DFT results

Ti2CrIr2CoGa2 in P-4m2 | GGA-PBEsol (remark: doubtful) | electronic DOS in a window of about ±0.4 eV centered on the Fermi energy: 0.468 states/eV per atom | DOS spin polarization near E_F: -68.65 % | maximum local spin moment: 1.840 μ_B
barium disilicide (BaSi2) in P6/mmm, neutral S interstitial (S_i), 36-atom simulation cell | DFT-LDA | electronic DOS in a window of about ±0.4 eV centered on the Fermi energy: 0.535 states/eV per atom